formula; system; theory; remark; result
HgNiCl₄; 2D slab; PBEsol; -; "mean distance to the nearest neighbour 2.420 Å; height between the outermost atoms 2.802 Å; lattice constant a 3.589 Å; lattice constant b 6.519 Å; mean distance from the Hg site to its 6 nearest neighbours 2.663 Å"
Sn2S3Te; sheet; PBE; doubtful: the cells may differ in a second way, such as a distortion that only some of them made, so their differences needn't come from the stated change; "mean distance to the nearest neighbour 2.656 Å; height between the outermost atoms 3.361 Å; lattice constant a 3.788 Å; lattice constant b 6.586 Å; mean distance from the Sn site to its 6 nearest neighbours 2.693 Å"